diamond cubic Si [Fd-3m], In on Si's site next to interstitial Fe, charge +1, spin 2, about Cs symmetry, nucleus: Fe with 9 Si at 2.41 to 2.85 Å and 1 In at 2.77 Å, part of the defect and with the most spin by PBEsol on HSE06 geometries (remark: transition-metal guests' couplings missed their lab check; another electronic state than HSE06's; not a gapped ground state in this method; the orbital term is left out, and may be large) → ⁵⁷Fe Fermi contact coupling -7.35 MHz, ⁵⁷Fe dipolar hyperfine parameter A_dip (A∥ = A_iso + 2A_dip) 0.22 MHz
beta-Si3N4 [P63/m], Fe incorporated on the Si sublattice, charge 0, spin 2, about Cs symmetry, nucleus: Fe with 4 N at 1.81 to 1.86 Å, part of the defect and with the most spin by HSE06 (remark: transition-metal guests' couplings missed their lab check; the ground state is unsure; the orbital term is left out, and may be large) → ⁵⁷Fe Fermi contact coupling -14.0 MHz, ⁵⁷Fe dipolar hyperfine parameter A_dip (A∥ = A_iso + 2A_dip) -3.58 MHz
monoclinic HfO2 [P21/c], interstitial Fe, charge +1, spin 3/2, about Ci symmetry, nucleus: Fe with 4 O at 2.01 to 2.04 Å and 2 Hf at 2.48 Å, part of the defect and with the most spin by DD-PBE0 on HSE06 geometries (remark: transition-metal guests' couplings missed their lab check; the orbital term is left out, and may be large) → ⁵⁷Fe Fermi contact coupling -19.8 MHz, ⁵⁷Fe dipolar hyperfine parameter A_dip (A∥ = A_iso + 2A_dip) -8.55 MHz
monoclinic ZrO2, Fe incorporated on the Zr sublattice, charge 0, spin 2, about C1 symmetry, nucleus: Fe with 6 O at 1.82 to 2.31 Å, part of the defect and with the most spin by DD-PBE0 on HSE06 geometries (remark: transition-metal guests' couplings missed their lab check; the ground state is unsure; the orbital term is left out, and may be large) → ⁵⁷Fe Fermi contact coupling -15.2 MHz, ⁵⁷Fe dipolar hyperfine parameter A_dip (A∥ = A_iso + 2A_dip) 3.08 MHz
4H-SiC, Fe incorporated on the Si sublattice, 4H polytype, charge +2, spin 1, on the hexagonal site of Si, about C3v symmetry, nucleus: Fe with 4 C at 1.91 Å, part of the defect and with the most spin by r²SCAN on HSE06 geometries (remark: transition-metal guests' couplings missed their lab check; may be spin-contaminated; the orbital term is left out, and may be large) → ⁵⁷Fe Fermi contact coupling -2.91 MHz, ⁵⁷Fe dipolar hyperfine parameter A_dip (A∥ = A_iso + 2A_dip) 0.05 MHz
HfZrO4 (hafnium zirconium oxide) [Pc], Fe incorporated on the Hf sublattice, polar orthorhombic phase, Hf and Zr in alternate (001) planes, charge -1, spin 5/2, about C1 symmetry, nucleus: Fe with 6 O at 1.97 to 2.23 Å, part of the defect and with the most spin by HSE06 (remark: transition-metal guests' couplings missed their lab check; the orbital term is left out, and may be large) → ⁵⁷Fe Fermi contact coupling -20.9 MHz, ⁵⁷Fe dipolar hyperfine parameter A_dip (A∥ = A_iso + 2A_dip) -0.09 MHz
wurtzite GaN [P63mc], Fe on Ga's site next to a vacancy of N, charge +2, spin 2, about Cs symmetry, nucleus: Fe with 3 N at 1.93 Å, part of the defect and with the most spin by r²SCAN on HSE06 geometries (remark: transition-metal guests' couplings missed their lab check; the orbital term is left out, and may be large) → ⁵⁷Fe Fermi contact coupling -9.06 MHz, ⁵⁷Fe dipolar hyperfine parameter A_dip (A∥ = A_iso + 2A_dip) -2.83 MHz